Calculated properties

According to r2SCAN meta-GGA, orthorhombic Zn5Mn (space group Amm2, orthorhombic) has a magnetization M of 0.0 μB per atom.

According to r2SCAN meta-GGA, orthorhombic AuSmAs2 (space group Cmce, orthorhombic) has a resistivity–mean free path product along the worst axis of 258 ×10⁻¹⁶ Ω m².